Computed values

## LiPt2Sn (space group P63/mmc), -0.75% biaxial strain in the (0001) plane
LDA results
remark: doubtful
density of states within about 0.2 eV of the Fermi level: 0.378 states/eV per atom